Q: What does r²SCAN give for an O atom (bonded to 1 In, 1 Ga and 1 Zn; to 1 Ga and 2 Zn without the defect; 2.45 Å from the defect) at interstitial H (charge +1; as a hydroxyl; nearest metals Ga at 2.5 Å, Ga at 2.5 Å, Zn at 2.6 Å, In at 2.7 Å and In at 2.7 Å) in amorphous indium gallium zinc oxide with an atomic ratio of In:Ga:Zn = 2:1:2 (remark: not checked against measurements; a learned potential made the glass; includes a lasting rearrangement of the glass; without the cell's charged background, about 0.2 eV higher per unit of positive charge; with the core hole its sign may differ)?
A: The initial-state ΔBE(O 1s) vs. the O mean in the defect-free film is -0.28 eV and the defect-induced initial-state shift in the O 1s binding energy of the same atom is -0.45 eV.

Task: estimate the r²SCAN on HSE06 geometries result for Sr on Hf's site in HfZrO4 (Pc) (polar orthorhombic phase, Hf and Zr in alternate (001) planes, charge -1, spin 1/2, about C1 symmetry, nucleus: O with 1 O at 2.08 Å, 2 Zr at 2.19 to 2.35 Å and 2 Hf at 2.20 to 2.25 Å, 2.08 Å from the atom with the most spin) (remark: this charge is never the stable one).
Answer: nuclear quadrupole coupling constant of ¹⁷O -5.32 MHz and integrated spin magnetization in the atom's Voronoi volume 0.353 electrons

Task: estimate the RPBE result for Ni substituting for Ti at the (113) twin boundary in C54 TiSi2 (one solute atom per 0.72 nm², with a the shortest axis and c the longest) (remark: not checked against measurements; the fracture surfaces are metastable).
Answer: Δ(2γ_int) per solute atom in the Rice-Wang model, solute at its most stable site on either fracture surface (negative = embrittling) -0.54 eV

Task: estimate the HSE06-D3(BJ)//r²SCAN+rVV10 result for the ligand transfer F* + HBr → Br* + HF, which hands Br to a top Mg atom (originally bonded to 5 F) on (110) surface of MgF₂ (surface area of 1.58 nm² per cell) (remark: r2SCAN+rVV10 missed its lab check on barriers; no saddle was found; the ligand ends on another atom).
Answer: barrier height measured from the adsorbed state 1.04 eV

Q: What does HSE give for Ti on In's site next to a vacancy of In in bixbyite In2O3 (Ia-3) (on the In site with 6 O neighbours at a mean 2.18 Å and the In site with 6 O neighbours at a mean 2.19 Å, net spin 2 μB at charge +2 and 1 μB at charge +1) (remark: the same atoms are lower as another defect; the host also self-traps holes; from an extrapolated curve; such barriers missed their lab check, and real ones can be far lower)?
A: The classical hole capture barrier at charge +1 from the configuration coordinate diagram is 0.04 eV and the Marcus hole-capture barrier, q = +1 is 0.05 eV.

Task: estimate the ωB97M-V//ωB97X-D3(BJ) result for the exchange reaction RhF₆(g) + TiCl₄(g) → RhClF₅(g) + TiCl₃F(g) (remark: not checked against measurements; the saddle lies below the separated products).
Answer: activation enthalpy ΔH‡ at 298 K (quartet pathway, relative to isolated reactants) -81.3 kJ mol⁻¹

Task: estimate the ωB97X-D3(BJ) result for the pre-reactive complex for gas-phase ligand exchange between SiH₂Br₂ and AlH₃ to form SiH₃Br and AlH₂Br (in the singlet electronic state).
Answer: interatomic distance R(Si-Br) for the bond cleaved during the reaction 2.25 Å, bond order (Mayer) of the Si–Br bond broken on going from reactants to products 0.99, interatomic distance R(Al-H) for the bond cleaved during the reaction 1.60 Å, bond order (Mayer) of the Al–H bond broken on going from reactants to products 0.84, Si–H distance (bond formed in the reaction) 2.55 Å and MBO of the Si–H bond that forms in the reaction 0.10

Task: estimate the HISS result for vacant Ga site near the interface of pseudomorphic Al₀.₂₅Ga₀.₇₅N on GaN(0001) (1.6 Å into the Al0.25Ga0.75N from interface 1, the Ga face, (0001), of GaN against Al0.25Ga0.75N, at a site bonded to 4 N, Fermi level at the VBM of GaN, against α-Ga) (remark: one site in one model; a hybrid's energy for a metal is a doubtful reference; not checked against measurements).
Answer: E_f (q = 0) 8.10 eV, E_f (q = -1) 9.76 eV, E_f (q = -2) 11.94 eV and E_f (q = -3) 14.65 eV

Task: estimate the r²SCAN+rVV10 result for clean amorphous Al₂O₃ with adsorbed CO (coverage 0.90 × 10¹⁴ cm⁻², molecular state) (remark: one small patch, and a learned potential made the glass).
Answer: net charge of the adsorbed species by Bader partitioning -0.06 e and adsorption-induced vacuum level shift -0.53 eV

Task: estimate the ωB97M-V//r²SCAN+rVV10 result for the etch step (*C)2CH2 + H(g) → (*C)CH3 + *C• (H• breaking the C-C back bond; once the site has reacted with 1 H2) on diamond(111), with one H on each top C atom (0.88 nm² cell) (remark: not checked against measurements).
Answer: adsorption energy before reaction (negative if bound) 0.10 eV

Q: What does r²SCAN give for ZrO₂ (polar orthorhombic, No. 29) doped with La on 6.25% of cation sites and H on 3.12% of anion sites (stress-free, single Zr₃₀La₂O₆₂H₂ special quasirandom structure, collective polarization reversal through the Pbcm intermediate with oxygen crossing the cation planes) (remark: the same calculation in r2SCAN+rVV10 missed its lab check; real films switch at far lower fields)?
A: The ideal coercive field from the steepest point of the switching energy profile, forward is 14.2 MV/cm and the intrinsic Ec from the steepest slope of the path (backward) is 14.2 MV/cm.

Q: What does RPBE give for 2-atom Zn nucleus on an Ag(111) substrate (non-reacted adsorption configuration) (remark: the same calculation in r2SCAN+rVV10 missed its lab check)?
A: The energy of the heaped or upright form relative to the flat-lying form is 0.22 eV.